DFT (PBEsol) predicts that Cu2In2B (space group Immm) has a bulk modulus of 99 GPa. PET-OMat-S (machine-learned potential) gives Rb<sub>2</sub>BaThSe<sub>4</sub> (space group P2/m) a bulk modulus of 27 GPa. DFT (PBEsol) gives MgLaPt (space group P4/nmm) a bulk modulus of 78 GPa. MACE-MPA-0 (machine-learned potential) predicts that Pd3Cu2Ge (space group Cmmm) has a bulk modulus of 148 GPa. PET-OMAD-S (machine-learned potential) gives Cu<sub>2</sub>ZnSiSe<sub>2</sub>Te<sub>2</sub> (space group Fmm2) a bulk modulus of 62 GPa. PET-OMat-S (machine-learned potential) predicts that HfZrCo2As2 (space group P-4m2) has a bulk modulus of 145 GPa. rVV10 predicts that Hf<sub>2</sub>TeSe<sub>5</sub> (space group Pm) has a bulk modulus of 33 GPa. rVV10 predicts that SnZnSeTe (space group P63mc) has a bulk modulus of 27 GPa.